First-principles data

According to r2SCAN+rVV10, Ba₄Br₂GeSe (P2/m) has an electrons per atom (filled shells, Ba 5p) of 6.0, a band centre from the Fermi level (filled shells, Ba 5p) of -14.22 eV, an electrons per atom (filled shells, Ge 4s) of 1.7, a band centre from the Fermi level (filled shells, Ge 4s) of -6.80 eV, an electrons per atom (filled shells, Ge 4p) of 4.5 and a band centre from the Fermi level (filled shells, Ge 4p) of -0.57 eV.
At the r2SCAN+rVV10 level, Ho₃PaS₈Tl₃ (R3̄m) shows a volume of 27 Å³ per atom.